According to GLLB-SC, cubic Pb2SSe [Fd-3m] has a hole effective mass mh* harmonically averaged over directions of 0.141 m₀.

At the SCC-DFTB (tight binding) level, hexagonal diamond elemental silicon (ε_biax = +1% in the (10-10) plane) shows a hole effective mass mh* harmonically averaged over directions of 0.194 m₀, a total energy per atom referenced to zero strain of 2.678 meV/atom and a direction-averaged in-plane stress σip (positive for tension) of 2.083 GPa. Experimentally, unstrained Si (phase not stated) has a hole mass of 0.16 m_e (lowest hole mass).

According to DFT (PBEsol), CsTlHfF6 [P3m1] has a hole effective mass mh* harmonically averaged over directions of 2.648 m₀.

At the rSCAN level, YTaN2F2 [P-4m2] (remark: doubtful) shows a hole effective mass mh* harmonically averaged over directions of 4.342 m₀.

According to DFT (PBE), chalcopyrite MgSiP2 [I-42d] (+1.5% biaxial strain in the (001) plane) has a hole effective mass mh* harmonically averaged over directions of 0.339 m₀, a total energy per atom referenced to zero strain of 2.243 meV/atom and a direction-averaged in-plane stress σip (positive for tension) of 1.123 GPa.

According to DFT (PBEsol), ZnWO4 [P2/c] (+1.5% shear strain between [100] and [010]) (remark: doubtful) has a hole effective mass mh* harmonically averaged over directions of 1.078 m₀.

At the PBE+D4 level, cubic Ga4AsP3 [P-43m] (+2.4% axial strain in the [110] direction) shows a hole effective mass mh* harmonically averaged over directions of 0.166 m₀, a total energy per atom referenced to zero strain of 4.810 meV/atom and an applied uniaxial stress (σ > 0 for tension) of 3.019 GPa.

At the DFT (PBEsol) level, pyrargyrite silver orthothioantimonite shows a hole effective mass mh* harmonically averaged over directions of 0.529 m₀.

According to GLLB-SC, rhombohedral BaTiO3 [R3m] (-1.5% biaxial strain in the (0001) plane) (remark: doubtful: the result may have an error that comes from the set-up or the analysis) has a hole effective mass mh* harmonically averaged over directions of 1.255 m₀.

At the revTPSS level, rhombohedral Li2MnV3O8 [R3m] (-1.5% axial strain in the [0001] direction) shows a hole effective mass mh* harmonically averaged over directions of 2.009 m₀ and a largest local magnetic moment (spin contribution) of 4.192 μB.

According to DFT (PBEsol), GeSiO4 [C2221] (+2.4% shear strain between [010] and [100]) has a hole effective mass mh* harmonically averaged over directions of 2.671 m₀, a total energy per atom referenced to zero strain of 0.632 meV/atom and a shear stress σs of 0.650 GPa.

At the DFT (r2SCAN) level, GaLu3O6 [R3] (on the lattice of GaSc3O6) (remark: doubtful) shows a hole effective mass mh* harmonically averaged over directions of 4.067 m₀.

At the DFT (PBEsol) level, orthorhombic GaAl2B2As5 [Imm2] (remark: doubtful: the gap is so narrow that the bands may be inverted) shows a hole effective mass mh* harmonically averaged over directions of 0.226 m₀.

At the RPBE level, monoclinic SiGe5N8 [Pm] (ε_biax = +1.6% in the (001) plane) shows a hole effective mass mh* harmonically averaged over directions of 1.579 m₀.

According to DFT (LDA), trigonal WMoSe4 [P-3m1] has a hole effective mass mh* harmonically averaged over directions of 1.009 m₀.

According to DFT (PBEsol), orthorhombic CuGaCl4 [Cmmm] (at 2 GPa) (remark: doubtful: the gap is so narrow that the bands may be inverted) has a hole effective mass mh* harmonically averaged over directions of 1.924 m₀.